According to DFT (r2SCAN), CaIn2P2 (P63/mmc) has an average partial charge on calcium by Bader partitioning of 1.46 e, an average partial charge on indium by Bader partitioning of 0.67 e and an average partial charge on phosphorus by Bader partitioning of -1.39 e.

At the DFT (r2SCAN) level, KTaSiS<sub>5</sub> (P-1) shows an average partial charge on potassium by Bader partitioning of 0.87 e, an average partial charge on tantalum by Bader partitioning of 2.22 e, an average partial charge on silicon by Bader partitioning of 2.69 e and an average partial charge on sulfur by Bader partitioning of -1.16 e.

According to DFT (r2SCAN), AuSc<sub>4</sub>N<sub>3</sub> (P6<sub>3</sub>/mmc) has an average partial charge on gold by Bader partitioning of -1.30 e, an average partial charge on scandium by Bader partitioning of 1.77 e and an average partial charge on nitrogen by Bader partitioning of -1.93 e.

According to DFT (r2SCAN), La6NiAl2 (P-62m) has an average partial charge on lanthanum by Bader partitioning of 0.74 e, an average partial charge on nickel by Bader partitioning of -1.62 e and an average partial charge on aluminum by Bader partitioning of -1.43 e.

According to DFT (r2SCAN), Mg<sub>4</sub>MnS<sub>5</sub> (C2/m) has an average partial charge on magnesium by Bader partitioning of 1.71 e, an average partial charge on manganese by Bader partitioning of 1.30 e and an average partial charge on sulfur by Bader partitioning of -1.63 e.

At the r2SCAN+U level, AgPu<sub>4</sub>O<sub>12</sub> (P-1) shows an average partial charge on silver by Bader partitioning of 1.17 e, an average partial charge on plutonium by Bader partitioning of 2.65 e and an average partial charge on oxygen by Bader partitioning of -0.98 e.

At the r2SCAN+rVV10 level, RbHgBrF<sub>2</sub> (P2<sub>1</sub>/m) shows an average partial charge on rubidium by Bader partitioning of 0.88 e, an average partial charge on mercury by Bader partitioning of 1.08 e, an average partial charge on bromine by Bader partitioning of -0.45 e and an average partial charge on fluorine by Bader partitioning of -0.75 e.

According to DFT (r2SCAN), Sc<sub>3</sub>RuRh<sub>2</sub>Al<sub>3</sub> (P-62m) has an average partial charge on scandium by Bader partitioning of 1.54 e, an average partial charge on ruthenium by Bader partitioning of -3.24 e, an average partial charge on rhodium by Bader partitioning of -2.41 e and an average partial charge on aluminum by Bader partitioning of 1.14 e.

At the r2SCAN+rVV10 level, C<sub>20</sub>H<sub>10</sub>Cl<sub>2</sub>N<sub>2</sub> (C2/c) shows an average partial charge on carbon by Bader partitioning of 0.11 e, an average partial charge on hydrogen by Bader partitioning of 0.07 e, an average partial charge on nitrogen by Bader partitioning of -1.27 e and an average partial charge on chlorine by Bader partitioning of -0.22 e.

At the DFT (r2SCAN) level, ScRuAl4 (Pmma) shows an average partial charge on scandium by Bader partitioning of 1.50 e, an average partial charge on ruthenium by Bader partitioning of -4.94 e and an average partial charge on aluminum by Bader partitioning of 0.86 e.

At the DFT (r2SCAN) level, potassium strontium orthovanadate (P2<sub>1</sub>2<sub>1</sub>2<sub>1</sub>) shows an average partial charge on potassium by Bader partitioning of 0.85 e, an average partial charge on strontium by Bader partitioning of 1.66 e, an average partial charge on vanadium by Bader partitioning of 2.21 e and an average partial charge on oxygen by Bader partitioning of -1.18 e.

According to DFT (r2SCAN), Y<sub>3</sub>RhC<sub>4</sub> (Immm) has an average partial charge on yttrium by Bader partitioning of 1.75 e, an average partial charge on rhodium by Bader partitioning of -0.34 e and an average partial charge on carbon by Bader partitioning of -1.22 e.

At the r2SCAN+rVV10 level, CsRbSiOSeS (C2/m) shows an average partial charge on cesium by Bader partitioning of 0.83 e, an average partial charge on rubidium by Bader partitioning of 0.82 e, an average partial charge on silicon by Bader partitioning of 2.91 e, an average partial charge on oxygen by Bader partitioning of -1.69 e, an average partial charge on selenium by Bader partitioning of -1.39 e and an average partial charge on sulfur by Bader partitioning of -1.47 e.

At the DFT (r2SCAN) level, Y<sub>2</sub>FeRh<sub>2</sub>Ir<sub>2</sub>B<sub>4</sub> (Fmmm) shows an average partial charge on yttrium by Bader partitioning of 1.78 e, an average partial charge on iron by Bader partitioning of -0.13 e, an average partial charge on rhodium by Bader partitioning of -0.46 e, an average partial charge on iridium by Bader partitioning of -0.94 e and an average partial charge on boron by Bader partitioning of -0.16 e.

According to DFT (r2SCAN), Ba<sub>2</sub>Ir<sub>3</sub>PtSb<sub>4</sub> (P-4m2) has an average partial charge on barium by Bader partitioning of 1.29 e, an average partial charge on iridium by Bader partitioning of -1.04 e, an average partial charge on platinum by Bader partitioning of -0.83 e and an average partial charge on antimony by Bader partitioning of 0.34 e.

At the DFT (r2SCAN) level, KPtGe2 (Cmcm) shows an average partial charge on potassium by Bader partitioning of 0.77 e, an average partial charge on platinum by Bader partitioning of -1.06 e and an average partial charge on germanium by Bader partitioning of 0.15 e.

At the r2SCAN+U level, Rb<sub>3</sub>NpF<sub>6</sub> (P2<sub>1</sub>/c) shows an average partial charge on rubidium by Bader partitioning of 0.91 e, an average partial charge on neptunium by Bader partitioning of 2.31 e and an average partial charge on fluorine by Bader partitioning of -0.84 e.

According to DFT (r2SCAN), BaGaO(BO<sub>3</sub>) (Pccn) has an average partial charge on barium by Bader partitioning of 1.65 e, an average partial charge on gallium by Bader partitioning of 1.93 e, an average partial charge on boron by Bader partitioning of 2.41 e and an average partial charge on oxygen by Bader partitioning of -1.50 e.

At the DFT (r2SCAN) level, BaAg8S5 (P21/m) shows an average partial charge on silver by Bader partitioning of 0.33 e, an average partial charge on barium by Bader partitioning of 1.52 e and an average partial charge on sulfur by Bader partitioning of -0.84 e.

According to DFT (r2SCAN), Yb<sub>4</sub>As<sub>3</sub> (I-43d) has an average partial charge on ytterbium by Bader partitioning of 1.42 e and an average partial charge on arsenic by Bader partitioning of -1.90 e.

According to DFT (r2SCAN), La<sub>2</sub>NiPdN (P4/mmm) has an average partial charge on lanthanum by Bader partitioning of 1.50 e, an average partial charge on nickel by Bader partitioning of -0.04 e, an average partial charge on palladium by Bader partitioning of -1.39 e and an average partial charge on nitrogen by Bader partitioning of -1.57 e.

According to DFT (r2SCAN), NaGdP<sub>2</sub>S<sub>6</sub> (P-1) has an average partial charge on sodium by Bader partitioning of 0.89 e, an average partial charge on gadolinium by Bader partitioning of 1.97 e, an average partial charge on phosphorus by Bader partitioning of 1.37 e and an average partial charge on sulfur by Bader partitioning of -0.93 e.

At the DFT (r2SCAN) level, AuCd-type MoPt shows an average partial charge on molybdenum by Bader partitioning of 0.84 e and an average partial charge on platinum by Bader partitioning of -0.84 e.

At the r2SCAN+rVV10 level, C<sub>3</sub>H<sub>5</sub>CuIN<sub>3</sub>S (P2<sub>1</sub>/c) shows an average partial charge on copper by Bader partitioning of 0.44 e, an average partial charge on carbon by Bader partitioning of 0.73 e, an average partial charge on nitrogen by Bader partitioning of -0.98 e, an average partial charge on hydrogen by Bader partitioning of 0.18 e, an average partial charge on sulfur by Bader partitioning of -0.07 e and an average partial charge on iodine by Bader partitioning of -0.51 e.